DFT results

PBEsol gives randomly distributed Ti_Ta substitutional defects in Ta in Im3̄m (defect-to-lattice-site ratio 12.0:100) a closest Ti···Ti contact of 2.82 Å, a minimum Ti–Ta nearest-neighbor distance of 2.80 Å and a closest Ta···Ta contact of 2.78 Å.